Computed values

When a Cl atom (bonded to 3 Ru of the surface; one of 2 alike) of reacted Si(nPr)Cl3 (split into C3H7ClSi (on O and Ru) and 2 × Cl (on Ru)) on O-precovered Ru(0001) (0.25 ML, hcp sites, 2×2) (adsorbate coverage of 0.99 per nm²) is calculated with r²SCAN ΔSCF on r²SCAN+rVV10 geometries (remark: not checked against measurements; other products may be lower), the core-level Cl 2p3/2 binding-energy shift (relative to Cl bonded to Si in gaseous Si(nPr)Cl3, after adding the adsorbate-free surface's work function) is -2.47 eV, the initial-state part of the Cl 2p3/2 shift (relative to Cl bonded to Si in gaseous Si(nPr)Cl3, after adding the adsorbate-free surface's work function) is 0.91 eV and the final-state (screening) part of the Cl 2p3/2 shift (relative to Cl bonded to Si in gaseous Si(nPr)Cl3, after adding the adsorbate-free surface's work function) is -3.38 eV.
When a Cl atom (bonded to Ti, and to Al of the surface; Cl-Ti 2.66 Å, Cl-surface Al 2.21 Å; one of 2 alike) of intact adsorbed TiCl4 on bare α-Al2O3(0001) (coverage 0.73 per nm²) is calculated with HSE06 ΔSCF on r²SCAN+rVV10 geometries (remark: not checked against measurements; partly dissociated, with a bond stretched by over 18%), the Cl 2p3/2 core-level shift with respect to Ti-bound Cl in gaseous TiCl₄ is -1.86 eV.